DFT results

hexagonal ThPd5 (space group No. 191)
functional: DFT-r2SCAN
modulus of rigidity: 51 GPa
Young's modulus: 137 GPa

InMo3O6 (space group P1)
functional: DFT-r2SCAN
site magnetic moment (max.): 0.54 μ_B
saturation magnetisation μ_0M_s: 0.00 T

YMg3(AsO4)(SO4)3 (space group P-4m2), (210) surface
functional: DFT-r2SCAN
specific surface energy: 0.60 J/m2

CsCu2VS4 (space group Ama2)
functional: an optimally tuned hybrid (PBE-based, with a spin-orbit correction)
computed direct–fundamental bandgap difference (optimally tuned hybrid functional): 0.15 eV

hexagonal ReB3 (space group No. 187)
functional: DFT-r2SCAN
modulus of rigidity: 249 GPa
Young's modulus: 598 GPa

tetragonal BaAgCuSiSe4 (space group No. 82)
functional: HSEsol
total magnetic moment per atom: 0.00 Bohr magnetons per atom

cubic V3(PO4)2 (space group No. 212)
functional: DFT-r2SCAN
modulus of rigidity: 93 GPa
Young's modulus: 229 GPa

tetragonal YFe11Si (space group No. 129)
functional: DFT-PBEsol
ρ_calc: 7.60 g/cm^3
formation energy with respect to competing phases: 42 meV atom⁻¹
Fermi-level density of states: 0.91 per eV per atom

tetragonal SnTe3 (space group No. 123)
functional: r2SCAN+rVV10
bulk modulus B0: 50 GPa

cubic Bi2Ru2O7 (space group No. 227)
functional: DFT-PBEsol
ρ_calc: 9.03 g/cm^3
Fermi-level density of states: 0.16 per eV per atom

orthorhombic VO[BO2F(OH)] (space group No. 19)
functional: r2SCAN+U+rVV10
mean atomic volume: 9.4 Å³ per atom

triclinic Li2Mo2O7 (001) (space group No. 2)
functional: HSE06, as a correction to r2SCAN+rVV10
ionisation potential at the HSE06 level: 9.06 eV
EA (HSE06, most stable surface): 5.03 eV

hexagonal ScZrRe3Al (space group No. 186)
functional: DFT-PBEsol
bulk modulus B0: 212 GPa

tetragonal MgZnO2 (space group No. 141)
functional: DFT-HSE06
formation energy from the elements: -2.11 eV atom⁻¹

tetragonal ZnS (space group No. 136)
functional: DFT-HSE06
computed direct band gap: 3.57 eV
observed: ZnS (sphalerite, F-43m): band gap = 3.6 eV

AlTaWO6 (space group Cmmm)
functional: DFT-HSE06
computed bandgap energy: 0.57 eV

orthorhombic BeSiAs2 (space group No. 33), hydrogen interstitial (H_i)
functional: the study of a defect (r2SCAN+rVV10, against HSE06's band edges)
defect formation enthalpy at mid-gap EF under the growth conditions most favourable to the defect: 1.82 eV

trigonal KSr2NF2 (space group No. 164)
functional: DFT-HSE06
computed bandgap energy: 2.36 eV

Cu3Ge2Nb2O12 (space group P1), (001) surface
functional: r2SCAN+U
remark: may be polar
specific surface energy: 0.75 J/m2

orthorhombic BSBr (100) (space group No. 29)
functional: r2SCAN+rVV10
specific surface energy: 0.23 J/m2

cubic RhCuAl2 (331) (space group No. 225)
functional: r2SCAN+rVV10
WF: 4.66 eV

tetragonal BaSc4Ti22Tc24 (space group No. 123)
functional: DFT-r2SCAN
ρ_calc: 7.30 g/cm^3
formation energy with respect to competing phases: 28 meV atom⁻¹
E_coh per atom: 5.78 eV atom⁻¹
Fermi-level density of states: 0.81 per eV per atom

Rb3Li2CuMg2ZnTeS5 (space group Imm2)
functional: r2SCAN+rVV10
bulk modulus B0: 32 GPa

GaAlSb2 (space group I-42d)
functional: r2SCAN with spin-orbit coupling
valley splitting energy at the top of the valence band with the r2SCAN meta-GGA: 0.000 meV